DFT results

Calculations on Pt at an W site in a-Ni$_{55}$W$_{45}$ (mean of the per-site values) with RPBE on r2SCAN geometries (remark: the same calculation in r2SCAN missed its lab check; a learned potential made the glass; only 1 site gave a value; sites were chosen for an easy hop of the host's atom) yield an E$_{a}$(vacancy hop) − E$_{a}$(W self-hop), from barrier difference minus vacancy binding of -0.61 eV. With ωB97X-D3(BJ), we obtain for the gas-phase protolysis Al(CH3)3 + HBr → Al(CH3)2Br + CH4 an entropy of reaction at 298 K and 1 bar of -5.6 J/(mol K) and a ΔZPE of reaction of 13.0 kJ mol⁻¹. Calculations on the aqueous reaction SiF$_{3}$-NHSiH$_{3}$ + OH⁻ (Si–N scission, SiN_x cluster model) (+1 explicit H2O, [etchant] = 1 M, associative route) with LC-ωPBE-D3(BJ)/SMD//B3LYP-D4 (remark: this method missed its lab check; the change with temperature is unreliable; with so few waters the barrier may be far off; ωB97M-V's Si-N barriers are far below those from measured etch rates) yield a log10 of the Eyring rate constant per bond (s⁻¹) at 80 °C and 1 M etchant of 2.2. With r2SCAN ΔSCF on r2SCAN+rVV10 geometries, we obtain for an O atom (in CO; bonded to C) of the adsorbed product of the step CoCp(CO)2 → Co(C5H5)(CO)* + CO* on pristine aluminum (111) substrate (surface coverage 0.91 nm⁻²) (remark: its lab check passed, but had no case like this; the product may have lower forms) an O 1s core-level binding energy relative to E$_{F}$ (calibrated against one experimental peak) of 532.64 eV.